formula  symmetry  system  theory  remark  result
double perovskite TaAlSr2O6  Fm-3m, #225  tellurium-on-tantalum substitution (TeTa), 1-in-4 replacement  PBEsol  -  net spin moment of the cell 0.999 μB; largest spin moment on one atom 0.233 μB
Zn3YN3  P63/mmc, #194  silicon-on-nitrogen substitution (SiN) (6-fold site), x_Si = 16.7%  HSE12s  doubtful  net spin moment of the cell 0.125 μB; largest spin moment on one atom 0.063 μB
WYN3  Cmcm, #63  neutral tungsten vacancy (VW), 30-site supercell  TM  -  net spin moment of the cell 5.995 μB; largest spin moment on one atom 1.035 μB
ordered Rb0.5Na0.5MgP  P4mm, #99  neutral phosphorus vacancy (VP) (site 1 of 2), 24-site supercell  r2SCAN+D3(BJ)-ATM  doubtful  net spin moment of the cell 1 μB
AlGa3B3N7  R3m, #160  oxygen-on-nitrogen substitution (ON) (site 7 of 7), x_O = 14.3%  r2SCAN  -  net spin moment of the cell 1 μB; largest spin moment on one atom 0.122 μB
VTiO3  R-3, #148  tin-on-titanium substitution (Sn_Ti), 1-in-8 replacement  r2SCAN+rVV10  -  net spin moment of the cell 0.000 μB; largest spin moment on one atom 2.060 μB
Pd2Cu  I4/mmm  Fe substituting for Cu, 1 in 9  PBEsol  doubtful  net spin moment of the cell 4.697 μB
Lu4Hf3O12  P-1  P substituting for O (site 6 of 6), 1 in 24  PBEsol  -  net spin moment of the cell 1 μB; largest spin moment on one atom 0.433 μB
GaInAgLa  F-43m, #216  cadmium-on-indium substitution (CdIn), x_Cd = 25%  r2SCAN+rVV10  doubtful  net spin moment of the cell 0.407 μB; largest spin moment on one atom 0.019 μB
wolframite-type ScNbO4  P2/c  Mn substituting for Nb, 1 in 4  PBEsol  -  net spin moment of the cell 2 μB; largest spin moment on one atom 1.704 μB
Mg2SrF6  P-31m, #162  copper-on-magnesium substitution (CuMg), 1-in-6 replacement  PBEsol  -  net spin moment of the cell 1 μB; largest spin moment on one atom 0.725 μB
CaSrNI  P63mc, #186  neutral calcium vacancy (VCa), 32-site supercell  PBEsol  -  net spin moment of the cell 1.999 μB; largest spin moment on one atom 0.529 μB
Bi2MoO6  P42/mnm  Sn substituting for Bi, 12.5% Sn  rev-vdW-DF2+U  -  net spin moment of the cell 1 μB; largest spin moment on one atom 0.852 μB
α-Ta2SrO6  -  arsenic-on-oxygen substitution (AsO) (site 2 of 4), 1-in-24 replacement  r2SCAN+D3(BJ)-ATM  -  net spin moment of the cell 1 μB; largest spin moment on one atom 0.401 μB
GaIn2NaI4  P2/m, #10  neutral iodine vacancy (VI) (next to 1 Ga, 3 In and 2 Na), 32-site supercell  PBEsol  -  net spin moment of the cell 0.999 μB; largest spin moment on one atom 0.139 μB
AlGa2Ag3Se6  I-4, #82  mercury-on-gallium substitution (HgGa) (site 2 of 3), 1-in-4 replacement  r2SCAN+D4  doubtful  net spin moment of the cell 0.000 μB; largest spin moment on one atom 0.000 μB